Sr4Nb2TiPbO12 [P4/mmm] / revPBE (remark: doubtful: it includes the strain energy of another functional's geometry) / energy of mixing ΔE_mix (reference states: Sr2NbTiO6 and Sr2NbPbO6, both in space group P4/mmm): 5.284 meV atom⁻¹
ordered W0.4Mo0.6 [C2/m, no. 12], (100) face, 6.4 Å slab / PBE (remark: doubtful: it includes the strain energy of another functional's geometry) / surface energy per unit area: 3.2 J m⁻²